First-principles data

1. isolated system of one neutral molybdenum atom and one neutral lanthanum atom, lowest-lying state found, measured from the free-atom dissociation limit: scalar-relativistic CCSD(T) (remark: not checked against measurements) V(r = 0.8 Å) 646.0 eV, V(r = 1 Å) 262.8 eV, V(r = 1.1 Å) 166.9 eV, V(r = 1.2 Å) 106.6 eV, V(r = 1.3 Å) 67.35 eV, V(r = 1.4 Å) 41.31 eV
2. amorphous InGaZnO_x (In/Ga/Zn molar ratio 5/1/3), O atom (bonded to 2 In and 2 Zn; 3.69 Å from the defect) at an O vacancy (charge +2; the missing O was bonded to 2 In and 1 Zn; nearest metals Zn at 2.0 Å, In at 2.4 Å, In at 2.5 Å, In at 3.4 Å and In at 3.5 Å): LAK on r2SCAN geometries (remark: such values missed their lab check; a learned potential made the glass) ¹⁷O NMR quadrupolar coupling parameter C_Q -3.62 MHz
3. In-Ga-O in the amorphous phase (In:Ga at. ratio 1:5), Ga atom (neighbours O at 1.83, 1.84, 1.85 and 1.87 Å; H at 2.13 Å; nearest metal Ga at 2.78 Å; 2.13 Å from the defect) at interstitial H (charge 0; as H on metal; nearest metals Ga at 2.1 Å, Ga at 2.2 Å, Ga at 2.9 Å, Ga at 2.9 Å and In at 3.1 Å): DFT (r2SCAN) (remark: a learned potential made the glass; the structure isn't a minimum in HSE06; this form is never the stable one in HSE06) integrated s spin density within the atom's PAW sphere -0.006 electrons, p-orbital spin population in the atom's PAW sphere -0.006 electrons, on-site d spin population (PAW sphere) 0.007 electrons
4. amorphous InGaZnO4 of low density (5.53 g/cm³), In atom (neighbours O at 2.05, 2.05, 2.09, 2.13 and 2.46 Å; nearest metal In at 3.28 Å; 4.41 Å from the defect) at interstitial H (charge 0; as H on metal; nearest metals Zn at 1.8 Å, In at 2.2 Å, In at 3.0 Å, Zn at 3.1 Å and Zn at 3.3 Å): HSE06 on r2SCAN geometries (remark: a learned potential made the glass; the structure isn't a minimum in HSE06; this form is never the stable one in HSE06) integrated s spin density within the atom's PAW sphere -0.003 electrons, p-orbital spin population in the atom's PAW sphere -0.001 electrons, on-site d spin population (PAW sphere) 0.003 electrons
5. interstitial H in amorphous In-Ga-Zn oxide (In:Ga:Zn = 2:1:1), 171-atom sample no. 7: HSE06 (relaxed in HSE06) (remark: a learned potential made the glass; not checked against measurements; the RPA puts such levels lower in energy) level depth E_C − ε(+1/-1) with each charge at its own most stable site (charge -1 limited to the hydride form) -0.86 eV, energy separation E_C − E_T for the +1/-1 transition between the lowest-energy sites of the two charge states -0.47 eV
6. Pt(111) with one Pt atom 2.3 Å below the surface replaced by Hf: RPBE on rescaled rev-vdW-DF2 geometries (remark: the same calculation in rev-vdW-DF2 missed its lab check on pure metals) E_f(Hf_Pt) with respect to solid Hf and Pt -4.92 eV, seg. energy (ref. like site at depth 4.6 Å, negative favors this site) -0.42 eV
7. the gas-phase dissociative ionization e⁻ + SiI(NMe2) → SiI + NMe2⁺ + 2 e⁻: PBE0-D3(BJ)//ωB97X-D3(BJ) (remark: not checked against measurements; a ground state's spin is unsure; the ion is taken intact, though it has a lower isomer) thermodynamic threshold energy at 0 K 12.45 eV
8. clean Si(100)-p(2×2) with buckled dimers, one impact of a neutral 35 eV Ar atom, incident along the normal, on a line that passes 1.79 Å from Si at the top and 0.84 Å from Si 1.4 Å below the top, slab at 0 K: DFT (r2SCAN) (remark: not checked against measurements; one trajectory, not a mean) permanent energy change of the relaxed substrate and any sputtered or scattered species at rest, referenced to the unbombarded substrate and free projectile 5.82 eV
9. the gas-phase ion-pair formation e⁻ + BHMe → BMe⁺ + H⁻ + e⁻: B2GP-PLYP-D3(BJ)//ωB97X-D3(BJ) (remark: not checked against measurements) thermodynamic threshold energy at 0 K 11.31 eV
10. wurtzite AlN co-doped with Be (16.7% of cation sites) and Zr (16.7% of cation sites), fully relaxed, single Al32Be8Zr8N48 SQS: hybrid DFT (HSE06) (remark: this method missed its lab check) theoretical bandgap energy (counting any defect levels) 3.45 eV
11. SOF⁻ formation by electron attachment to gas-phase SO2F with loss of a neutral oxygen atom: PBE0-D3(BJ)//ωB97X-D3(BJ) (remark: not checked against measurements) thermodynamic threshold energy at 0 K 2.46 eV
12. initially bare Si0.5Ge0.5(100), with buckled dimers (p(2×2)), after adsorbing 8.2 F per nm², reaction F(g) → F(surface), 1.23 nm² cell: rev-vdW-DF2//r2SCAN+rVV10 (remark: r2SCAN+rVV10 missed its lab check on metals; a rebuilt layer, which a real surface needn't reach; one random arrangement of the alloy) avg. reaction energy, zero to current coverage -5.45 eV
13. 1st TS for B-N cleavage with OH⁻(aq) as the etching species and the B(OH)2-NHSiH3 cluster standing in for SiBN, 3 further explicit waters, etchant at 1 mol/L, associative path; at this point: B-O forms and H transfer: B3LYP-D4/C-PCM B–N distance to the leaving group 1.478 angstrom, magnitude of the unstable-mode frequency 262 cm-1, B-O distance (forming bond) 1.881 angstrom, ∠(incoming group···central atom–leaving group) 105 °
14. polar orthorhombic ZrO2, point defect N(O), Wyckoff 4a site, coordinated by 3 Zr and 1 O, mean neighbour distance 2.23 Å: hybrid DFT (HSE06) nearest-neighbour N–O distance, charge state +2 1.37 angstrom, N off-site displacement, q = +2 1.01 angstrom, nearest-neighbour N–O distance, charge state +1 1.50 angstrom, N off-site displacement, q = +1 0.38 angstrom, nearest-neighbour N–Zr distance, charge state 0 2.11 angstrom, N off-site displacement, q = 0 0.02 angstrom
15. pristine Cu2O(111), ordered monolayer of the thiol C4H10S (R-SH → RS* + H*, R = butyl, H* on a surface anion), 4.84 molecules/nm², 3 per cell: r2SCAN+rVV10 on rev-vdW-DF2 geometries (remark: not checked against measurements; a non-stoichiometric surface may be more stable; the molecules pull a cation off the surface, and may etch it) energy change per molecule on reaction of the gas with the uncoated surface (negative if energy is released) -2.07 eV
16. wurtzite GaN doped with 8.33% Fe on the cation sites, zero external stress, random alloy modelled by one Ga44Fe4N48 SQS, no domain walls: hybrid DFT (HSE06) (remark: the same calculation in r2SCAN+rVV10 missed its lab check) d33 2.7 pm/V, d31 -1.4 pm/V, d15 -2.8 pm/V, d33,f piezo coefficient of a clamped thin film (c-axis direction) 1.98 pm/V